DFT results

compound & case & functional & remark & result \\
\hline
4-layer MoS$_2$ with AbA BcB CbC BaB stacking & stacking order: bottom → top, anions: uppercase & LDA & not checked against measurements & van der Waals gap between the facing atomic planes of layers 1 and 2 from the bottom 2.893 Å; van der Waals gap between the facing atomic planes of layers 2 and 3 from the bottom 2.930 Å; van der Waals gap between the facing atomic planes of layers 3 and 4 from the bottom 2.895 Å \\
5-layer stack of BN in Ab Bc Ca Bc Ca stacking & stacking order: bottom → top, anions: uppercase & rev-vdW-DF2 & not checked against measurements & van der Waals gap between the facing atomic planes of layers 1 and 2 from the bottom 3.272 Å; van der Waals gap between the facing atomic planes of layers 2 and 3 from the bottom 3.261 Å; van der Waals gap between the facing atomic planes of layers 3 and 4 from the bottom 3.258 Å; van der Waals gap between the facing atomic planes of layers 4 and 5 from the bottom 3.269 Å \\
multilayer WSe$_2$ with 4 layers in an AbA–CaC–BcB–CbC arrangement & stacking order: bottom → top, anions: uppercase & rev-vdW-DF2 & not checked against measurements & van der Waals gap between the facing atomic planes of layers 1 and 2 from the bottom 3.184 Å; van der Waals gap between the facing atomic planes of layers 2 and 3 from the bottom 3.184 Å; van der Waals gap between the facing atomic planes of layers 3 and 4 from the bottom 3.176 Å \\
3L WS$_2$ (AbA/CaC/AcA) & stacking order: bottom → top, anions: uppercase & LDA & not checked against measurements & van der Waals gap between the facing atomic planes of layers 1 and 2 from the bottom 2.941 Å; van der Waals gap between the facing atomic planes of layers 2 and 3 from the bottom 2.946 Å \\